DFT results

At the TASK on r2SCAN geometries level, rutile GeO2 (P42/mnm) with Sb on 6.25% of the Ge sites (2.2×10²¹ cm⁻³) (periodic array of neutral dopants, at the undoped r2SCAN lattice, no spin-orbit coupling) (remark: not checked against measurements) shows a carrier group velocity at the Fermi surface divided by that of the pristine host band, corrected for the array's zone folding of 0.98, a Bloch character of the unfolded band at the Fermi energy of 82 %, a relative Sb weight in the band's Fermi-surface states of 18 % and a projection of the pristine host band onto the atom the dopant replaces, at the Fermi surface of 3.5 %.
At the ωB97X-D3(BJ) level, gaseous TaCl4(hfac)⁻ (doublet, anion of: tetrachloro(hexafluoroacetylacetonato)tantalum) shows a zero-point energy of 1.938 eV.